{"compound": "iridium", "space_group": "Fm-3m, cubic", "system": "under uniaxial strain perpendicular to (100), in-plane lattice parameters fixed", "method": "DFT-PBEsol", "remark": "not checked against measurements; in r2SCAN an instability sets in before the peak", "theoretical strength σth without Poisson contraction (uniaxial strain, first Cauchy stress peak) [GPa]": 60.7, "ε_eng at peak tensile stress [%]": 24}